DFT results

Mn migration by the vacancy mechanism in ZrB2 (P6/mmm) (on Zr's site, paired with a vacancy of Zr, rich limits set by the pure elements or spontaneous vacancies, ignoring other compounds) was studied in RPBE on r2SCAN geometries (remark: the same calculation in r2SCAN missed its lab check; may not be converged with the cell's size; diffusion in real samples may be far faster), where its E_a for diffusion, equilibrium c_v, Zr-rich equals 9.81 eV and its E_a for diffusion, equilibrium c_v, B-rich equals 6.83 eV.
the reaction Al(CH3CH(CH2)CH3)2* + CuCl* → Al(CH3CH(CH2)CH3)2Cl* + Cu* on Al/Cu-terminated η2-CuAl(001) (axes b < c < a) was studied in optB88-vdW//rev-vdW-DF2 (remark: the same calculation in rev-vdW-DF2 missed its lab check), where its reaction barrier referenced to the separately adsorbed reactants equals 0.29 eV.
Within DD-RSH-CAM, Rh(Si) in zinc-blende Ge0.5Si0.5 (No. 216) (remark: unreliable, as a larger cell changes the relaxation energy greatly) is found to have a structural relaxation energy after a defect of charge +1 captures an electron of 0.16 eV.
Within PBE0-D3(BJ) on r2SCAN+rVV10 geometries, the reaction P=O + HCl → P(Cl)-OH of one molecule with one P=O bond in PSG with a 1:8 P:Si atomic ratio (modeled as Si32P4O74) (at a 1.45 Å bond chosen as representative, where the P under attack has four O neighbors at 1.45, 1.57, 1.57 and 1.58 Å and the O of the double bond is bonded to 1 P) (remark: not checked against measurements; the glass is a bond-switching model) is found to have a relative energy ΔE of the reactant complex (free gas + empty glass = 0) of -0.20 eV.
Sc on Hf's site next to Ta on Hf's site in HfO2 (Pca21) (in its lowest form at each charge) was studied in HSE06 (remark: not checked against measurements), where its ε(+1/0) − E_v equals 0.58 eV, its pressure coefficient of ε(+1/0) − E_V equals -3 meV/GPa and its pressure coefficient of the energy separation from the (+1/0) level up to the CBM equals 12 meV/GPa.
Br migration by the interstitial mechanism in Ni2Al3 (P-3m1) (at rest Br takes a site of Ni and pushes that atom out, at the highest saddle for diffusion in three dimensions, Br next to 5 Ni and 4 Al, host Al/Ni displaced off the lattice sites) was studied in r2SCAN, where its lowest of the three local vibrational mode energies of Br (host atoms fixed) equals 14 meV, its Br vibrational energy ħω (middle of three modes, frozen host lattice) equals 19 meV and its highest of the three localised-mode energies of bromine (frozen host) equals 22 meV.
interstitial H near the interface of HfO2 on In-terminated InP(001) (6.2 Å into the InP from interface 2, the lower cation-terminated (001) face of InP against HfO2, bonded to 1 P at charge +1, bonded to 1 In at charge -1) was studied in HSE06 (remark: one site in one model; one charge is only metastable; its depth differs with its charge; this method missed its lab check), where its (+1/0) charge transition level above the VBM of InP equals 1.67 eV, its trap depth below the InP conduction band edge, +1/0 transition equals -0.35 eV, its (+1/0) charge transition level above the a-HfO2 VBM equals 3.19 eV and its E_CBM(a-HfO2) − ε(+1/0) equals 2.36 eV.
the surface reaction MoOCl4* → MoOCl3* + Cl* on silicon-terminated tetragonal MoSi2(112) precovered with 6.5 CH3/nm² (cell cross-section 1.24 nm^2) was studied in RPBE//rev-vdW-DF2 (remark: the surface itself rearranges; the layer rearranges into a higher form than its reference, and a lower one may exist; an adsorbed state may be short-lived; the layer has a lower arrangement that the search missed; the barrier may be too high, as the path starts above the reactants' lowest state; may include a further rebuilding of the surface; the reactant is unbound in this method, so this means little), where its E_a from the adsorbed reactant equals 0.68 eV.